| Formula | Case | Functional | Remark | Result |
|---|---|---|---|---|
| 6H-CaAlSi | r2SCAN-optimized geometry | LAK | - | average carrier speed at the Fermi level 6.17 ×10⁵ m/s |
| amorphous SiO2 with 4.1 Si-CH3 per nm² | recoil ejection of O from the surface, single trajectory, O bonded to 2 Si atoms of the slab and 1.86 Å lower than the highest atom, given 10.5 eV of kinetic energy along the outward normal, 1.45 nm² supercell, T = 0 K | r²SCAN molecular dynamics | a learned potential made the glass | net upward shift of the oxygen atom 4.95 fs into the trajectory 0.54 Å; net upward shift of the oxygen atom 11.02 fs into the trajectory 1.06 Å; net upward shift of the oxygen atom 19.48 fs into the trajectory 1.55 Å; net upward shift of the oxygen atom 31.48 fs into the trajectory 2.03 Å; net upward shift of the oxygen atom 47.98 fs into the trajectory 2.54 Å; net upward shift of the oxygen atom 65.98 fs into the trajectory 3.01 Å |
| the aqueous equilibrium [CrO2Cl(OH)] + Cl⁻ + H2O + H⁺ ⇌ [CrO2Cl2(H2O)2] | - | DLPNO-CCSD(T)/CBS//B3LYP-D4 plus ωB97M-V/SMD solvation with no outer waters and a literature proton hydration energy | not checked against measurements, and ωB97M-V/SMD's mean absolute error on binding constants is 8.1 log units; a large T1 diagnostic | log K at 25 °C 3.2 |
| amorphous InGaZnO_x (In/Ga/Zn molar ratio 1/3/6) | Zn atom (neighbours O at 1.90 and 1.92 Å; nearest metal Zn at 2.83 Å; 1.67 Å from the defect) with the most spin in its sphere at an O vacancy (charge +1; the missing O was bonded to 1 Ga and 3 Zn; nearest metals Zn at 1.7 Å, Zn at 1.7 Å, Zn at 2.5 Å, Ga at 2.8 Å and Zn at 3.1 Å) | HSE06 on r²SCAN geometries | a learned potential made the glass; this form is never the stable one in HSE06 | l = 0 component of the spin population in the atom's PAW augmentation sphere 0.103 electrons; l = 1 projected spin population in the atom's PAW augmentation sphere 0.062 electrons; local d spin magnetization in the PAW sphere 0.004 electrons |
| Br⁻ + GaF$_2$⁺ ion-pair channel of gas-phase GaF$_2$Br under electron impact | - | B2GP-PLYP-D3(BJ)//ωB97X-D3(BJ) | not checked against measurements | thermodynamic threshold energy at 0 K 9.56 eV |
| isolated V atom on a suspended pristine InSe monolayer | - | rev-vdW-DF2 on r²SCAN+rVV10 geometries | not checked against measurements; the highest hop lies on one face, not in the crossing | penetration barrier through the sheet from the most stable site 1.30 eV |
| reaction Rh(EtCp)* → Rh* + (EtCp)* on Rh(211) | - | RPBE//rev-vdW-DF2 | an earlier saddle may be higher | forward barrier E$_a$,fwd, referenced to the adsorbed reactant 0.67 eV |
| [BaF(H$_2$O)$_7$]+ in water | distorted dodecahedral, singlet | ωB97M-V/SMD//B3LYP-D4 with no outer waters | - | Wiberg bond index (WBI) between Ba and F 0.05; greatest Ba–O$_w$ Wiberg index among the water ligands 0.04 |
| N2 adsorbed on Mo(110) precovered with 12.5 NH per nm² | 1.12 nm² cell | optB88-vdW//rev-vdW-DF2 | the same calculation in rev-vdW-DF2 missed its lab check on clean surfaces | adsorbate binding energy (negative = attractive) -0.59 eV; coverage-induced change in adsorption energy from the clean surface (positive if weaker) 0.91 eV |
| cubic Sc$_2$O$_3$ | point defect $\mathrm{Ge_{Sc}}$, site 8a, first shell 6 × O at 2.12 Å on average, in the dopant's best-case growth limit, with Ge at 0 eV and Sc at -5.41 eV versus their elemental reference phases | r²SCAN with HSE06 band edges | not checked against measurements | defect formation energy of the +1 charge state for E$_F$ at the valence band edge -2.60 eV; defect formation energy of the 0 charge state for E$_F$ at the valence band edge 2.00 eV; defect formation energy of the -1 charge state for E$_F$ at the valence band edge 5.67 eV; defect formation energy at mid-gap 0.24 eV |
| Ir–PF$_3$ bond cleavage in adsorbed Ir(PF$_3$), giving Ir* + PF$_3$*, on Ir(111) | - | rev-vdW-DF2 | this method missed its lab check | forward barrier E$_a$,fwd, referenced to the adsorbed reactant 0.57 eV |
| baddeleyite-type HfO$_2$ | point defect $\mathrm{Fe_{i}}$, charge -1, spin 1/2, about C1 symmetry, nucleus: Hf with 7 O at 2.05 to 2.30 Å and 1 Fe at 2.62 Å, 2.62 Å from the atom with the most spin | DD-PBE0 on HSE06 geometries | hardly checked against measurements for such a metal; the orbital term is left out, and may be large; the isotropic part lacks core polarization | isotropic component of the ¹⁷⁷Hf hyperfine tensor -19.9 MHz; dipolar ¹⁷⁷Hf hyperfine coupling constant T (A∥ = a$_{iso}$ + 2T) -2.99 MHz |